Task: estimate the PBE result for epsilon-FeSi-type NiSi (+3% uniaxial strain parallel to [110]).
Answer: density of states within about 0.2 eV of the Fermi level 0.327 states/eV per atom and energy relative to the unstrained cell 3.336 meV/atom

Task: estimate the PBE result for a sheet of MoReS3Se (-0.75% uniaxial strain along a shortest lattice vector).
Answer: density of states within about 0.2 eV of the Fermi level 0.444 states/eV per atom

Q: What does r2SCAN give for AgInOS (space group P3m1) (at 1 GPa)?
A: The density of states within about 0.2 eV of the Fermi level is 0.390 states/eV per atom and the mean Fermi velocity is 2.783 10⁵ m/s.

Task: estimate the LDA result for Ba2TiTaO6 (space group P4/mmm, tetragonal).
Answer: density of states within about 0.2 eV of the Fermi level 0.227 states/eV per atom

Q: What does PBE give for NbW3CN3 (space group P3m1, trigonal) (same cell size and shape as VW3CN3)?
A: The density of states within about 0.2 eV of the Fermi level is 0.356 states/eV per atom.

Task: estimate the PBEsol result for Fe2RuNi (space group P2/m, monoclinic).
Answer: density of states within about 0.2 eV of the Fermi level 1.342 states/eV per atom, mean Fermi velocity 2.475 10⁵ m/s and largest spin moment on one atom 2.293 μB

Task: estimate the PBEsol result for Ru3SiGe4 (space group P3m1) (-0.75% biaxial strain in the (0001) plane).
Answer: density of states within about 0.2 eV of the Fermi level 0.707 states/eV per atom, energy relative to the unstrained cell 1.039 meV/atom and mean in-plane stress, positive in tension -1.175 GPa

Q: What does SCAN give for NbCoSi (space group P-62m)?
A: The density of states within about 0.2 eV of the Fermi level is 0.707 states/eV per atom.

Task: estimate the PBE result for ordered Ba0.5Sr0.5NbO3 (space group P4/mmm, tetragonal) (P = 3 GPa).
Answer: density of states within about 0.2 eV of the Fermi level 0.252 states/eV per atom

Task: estimate the RPBE result for SrFeCO2 (space group P4/mmm) (+1.5% uniaxial strain along [001], other dimensions held).
Answer: density of states within about 0.2 eV of the Fermi level 0.355 states/eV per atom, spin polarisation near the Fermi level -3.52 %, largest spin moment on one atom 2.365 μB, energy relative to the unstrained cell 2.330 meV/atom and uniaxial stress, positive in tension 4.338 GPa

Q: What does LAK give for Hf4ZrCN4 (space group R3m, rhombohedral) (+2.4% uniaxial strain parallel to [1-100])?
A: The density of states within about 0.2 eV of the Fermi level is 0.286 states/eV per atom.

Q: What does PBE give for LaCoPtSi2 (space group I-4m2, tetragonal) (same cell size and shape as LaCoCuSi2)?
A: The density of states within about 0.2 eV of the Fermi level is 0.533 states/eV per atom, the spin polarisation near the Fermi level is 9.31 % and the largest spin moment on one atom is 0.867 μB.

Q: What does r2SCAN give for PbCuSe2 (space group P4/mmm, tetragonal)?
A: The density of states within about 0.2 eV of the Fermi level is 0.580 states/eV per atom and the mean Fermi velocity is 5.227 10⁵ m/s.

Q: What does r²SCAN+rVV10 give for SbBPAs (space group R3m, rhombohedral)?
A: The density of states within about 0.2 eV of the Fermi level is 0.217 states/eV per atom and the mean Fermi velocity is 13.54 10⁵ m/s.

Task: estimate the LDA result for Ge-IV.
Answer: density of states within about 0.2 eV of the Fermi level 0.191 states/eV per atom and energy relative to the lonsdaleite structure 96.19 meV/atom

Task: estimate the r2SCAN result for Fe3Pt2Ni3 (space group Pmmm, orthorhombic) (strained +3% in shear between [100] and [010]).
Answer: density of states within about 0.2 eV of the Fermi level 0.512 states/eV per atom, spin polarisation near the Fermi level -47.30 % and largest spin moment on one atom 3.240 μB

Task: estimate the PBE result for ordered W0.25Mo0.75N (space group Imm2, orthorhombic) (-3.6% uniaxial strain parallel to [001]).
Answer: density of states within about 0.2 eV of the Fermi level 0.512 states/eV per atom

Task: estimate the r2SCAN result for AgCuPdSn (space group Pm, monoclinic) ((100)-plane biaxial strain: +2.4%).
Answer: density of states within about 0.2 eV of the Fermi level 0.347 states/eV per atom, energy relative to the unstrained cell 7.037 meV/atom and mean in-plane stress, positive in tension 2.809 GPa

Q: What does PBEsol give for TaCr3VN5 (space group Cm, monoclinic) (+3.6% uniaxial deformation along [010], cell otherwise fixed)?
A: The density of states within about 0.2 eV of the Fermi level is 0.746 states/eV per atom, the energy relative to the unstrained cell is 20.81 meV/atom and the uniaxial stress, positive in tension is 20.86 GPa.

Q: What does r2SCAN give for LaAg (space group Pm-3m, cubic) (same cell size and shape as ScAg)?
A: The density of states within about 0.2 eV of the Fermi level is 0.914 states/eV per atom and the mean Fermi velocity is 6.120 10⁵ m/s.

Q: What does WC give for ReCoCuPb (space group F-43m, cubic)?
A: The density of states within about 0.2 eV of the Fermi level is 0.884 states/eV per atom, the mean Fermi velocity is 2.443 10⁵ m/s, the spin polarisation near the Fermi level is -0.94 % and the largest spin moment on one atom is 1.203 μB.

Q: What does r²SCAN+rVV10 give for ordered Sn1.5Si0.5C (space group P3m1, trigonal) ((0001)-plane biaxial strain: +2.4%)?
A: The density of states within about 0.2 eV of the Fermi level is 0.295 states/eV per atom, the energy relative to the unstrained cell is 15.76 meV/atom and the mean in-plane stress, positive in tension is 5.207 GPa.

Q: What does PBE give for nickeline (NiAs) (space group P63/mmc) (-1% biaxial strain in the (10-10) plane)?
A: The density of states within about 0.2 eV of the Fermi level is 0.569 states/eV per atom, the mean Fermi velocity is 5.339 10⁵ m/s, the energy relative to the unstrained cell is 1.447 meV/atom and the mean in-plane stress, positive in tension is -1.583 GPa.

Task: estimate the r2SCAN result for CoCu2 (space group I4/mmm, tetragonal) ((110)-plane biaxial strain: +2%, cell clamped out of plane).
Answer: density of states within about 0.2 eV of the Fermi level 0.629 states/eV per atom, mean Fermi velocity 4.581 10⁵ m/s, spin polarisation near the Fermi level -56.26 % and largest spin moment on one atom 1.891 μB